Calculated properties

Task: estimate the r2SCAN+rVV10 result for KYMgSe3 [Cmcm].
Answer: m*h,b 1.1 m_e, mh* (∥ a) 1.2 m_e and hole effective mass along c 4.9 m_e

Q: What does r2SCAN+rVV10 give for CsAuS2 [P4/mbm]?
A: The effective hole mass parallel to the ab plane is 1.3 m_e and the hole effective mass along c is 1.1 m_e.

Task: estimate the r2SCAN+rVV10 result for cadmium monosulfide [R3m].
Answer: effective hole mass parallel to the ab plane 1.1 m_e and hole effective mass along c 1.3 m_e
When CdS (P63mc) is measured, the hole mass is 0.7 m_e (in the basal plane). When CdS (wurtzite, P63mc) is measured, the hole mass is 0.81 m_e (along c, B valence band).

Q: What does DFT-r2SCAN give for Ge2ON2 [Cc]?
A: The m*h,b is 1.8 m_e, the hole eff. mass (15° from bc-plane normal) is 1.9 m_e and the m* of holes at 15° from the c-axis is 2.5 m_e.

Task: estimate the r2SCAN+rVV10 result for RhTe2Br [C2/m].
Answer: hole eff. mass (14° from bc-plane normal) 0.37 m_e, m* of holes at 14° from the c-axis 0.53 m_e and m*h,b 0.64 m_e

Task: estimate the DFT-r2SCAN result for Na4BeP2 [R-3m].
Answer: effective hole mass parallel to the ab plane 1.4 m_e and hole effective mass along c 2.6 m_e

Q: What does r2SCAN+rVV10 give for CsAgB2Br8 [P-3]?
A: The effective hole mass parallel to the ab plane is 2.0 m_e and the hole effective mass along c is 12 m_e.

Task: estimate the r2SCAN+rVV10 result for C13H12N4O3S [P2_1/m].
Answer: m*h,b 1.9 m_e and hole effective mass along c 2.5 m_e

Q: What does r2SCAN+rVV10 give for Mg(NH3)2I2 [C2/m]?
A: The hole effective mass along a* is 0.50 m_e, the hole effective mass along c is 3.6 m_e and the m*h,b is 3.6 m_e.

Task: estimate the r2SCAN+U result for ZrV2O6 [Cm].
Answer: m*h (16° off [101]) 15 m_e and m*h,b 18 m_e

Q: What does r2SCAN+rVV10 give for BaGaAs [Cm]?
A: The m*h,b is 0.51 m_e, the mh* (∥ a) is 0.54 m_e and the out-of-plane hole effective mass (⊥ ab) is 1.2 m_e.

Q: What does r2SCAN+rVV10 give for dipotassium tetrachlorozincate [Pna2_1]?
A: The hole effective mass along c is 0.58 m_e, the mh* (∥ a) is 8.2 m_e and the m*h,b is 11 m_e.

Q: What does r2SCAN+U+rVV10 give for InSn2VCl8 [P-1]?
A: The valence-band hole effective mass at an angle of 15° to the reciprocal axis c* is 1.3 m_e, the m*h (7° off [110]) is 6.8 m_e and the m*h (13° off [1−10]) is 21 m_e.

Q: What does r2SCAN+U give for Mn2VSbO6 [P21/c]?
A: The m*h,b is 7.3 m_e, the hole eff. mass (18° from bc-plane normal) is 21 m_e and the m* of holes at 18° from the c-axis is 27 m_e.

Q: What does r2SCAN+rVV10 give for C11H14O4 [P2_1]?
A: The m*h,b is 4.3 m_e, the m* of holes at 4° from the c-axis is 4.8 m_e and the hole eff. mass (4° from bc-plane normal) is 12 m_e.

Task: estimate the r2SCAN+rVV10 result for Ba3TaP3O [Pnma].
Answer: hole effective mass along c 0.59 m_e, mh* (∥ a) 1.0 m_e and m*h,b 3.2 m_e

Task: estimate the r2SCAN+U result for U2AmO6 [P2].
Answer: hole eff. mass (5° from bc-plane normal) 3.3 m_e, m*h,b 4.3 m_e and m* of holes at 5° from the c-axis 8.5 m_e

Task: estimate the DFT-r2SCAN result for Ba2LuCu3O6 [P4/mmm].
Answer: effective hole mass parallel to the ab plane 2.1 m_e

Q: What does DFT-r2SCAN give for Na6AmO6 [R-3]?
A: The effective hole mass parallel to the ab plane is 24 m_e and the hole effective mass along c is 28 m_e.

Q: What does DFT-r2SCAN give for barium metatantalate [P-31m]?
A: The effective hole mass parallel to the ab plane is 1.2 m_e and the hole effective mass along c is 1.4 m_e.

Task: estimate the r2SCAN+rVV10 result for CsAgI2 [I4/mcm].
Answer: effective hole mass parallel to the ab plane 2.2 m_e and hole effective mass along c 1.7 m_e

Task: estimate the DFT-r2SCAN result for Rb2Na4Be2O5 [P4_2/mnm].
Answer: effective hole mass parallel to the ab plane 16 m_e and hole effective mass along c 16 m_e

Q: What does r2SCAN+rVV10 give for C9H8N2O2S [P21]?
A: The hole effective mass along c is 2.3 m_e, the m*h,b is 10 m_e and the mh* (∥ a) is 22 m_e.

Task: estimate the r2SCAN+rVV10 result for C20H12B2Br2 [P2_1/c].
Answer: hole eff. mass (3° from bc-plane normal) 1.7 m_e and m* of holes at 3° from the c-axis 8.0 m_e

Task: estimate the r2SCAN+U result for BaNiCo2Cl8 [P-3].
Answer: effective hole mass parallel to the ab plane 6.5 m_e and hole effective mass along c 5.2 m_e

Q: What does r2SCAN+rVV10 give for Ga2GeBr6Cl2 [P-3]?
A: The effective hole mass parallel to the ab plane is 3.1 m_e and the hole effective mass along c is 2.4 m_e.

Task: estimate the r2SCAN+U+rVV10 result for KPbFe2Cl8 [P1].
Answer: mh* (∥ a) 21 m_e

Q: What does DFT-r2SCAN give for Na2MnCr2Se6 [C2/m]?
A: The m*h,b is 1.1 m_e, the mh* (∥ a) is 1.1 m_e and the out-of-plane hole effective mass (⊥ ab) is 18 m_e.

Q: What does DFT-r2SCAN give for RuSbO4 [I4_1md]?
A: The effective hole mass parallel to the ab plane is 2.5 m_e and the hole effective mass along c is 3.7 m_e.

Q: What does r2SCAN+rVV10 give for Sr8AuSb5 [I-4]?
A: The effective hole mass parallel to the ab plane is 1.1 m_e and the hole effective mass along c is 1.3 m_e.

Task: estimate the r2SCAN+U result for AlMoO3 [P2_1/m].
Answer: m*h,b 2.1 m_e and mh* (∥ a) 6.1 m_e

Q: What does DFT-r2SCAN give for Cu6GeWSe8 [P6_3mc]?
A: The effective hole mass parallel to the ab plane is 1.4 m_e and the hole effective mass along c is 1.3 m_e.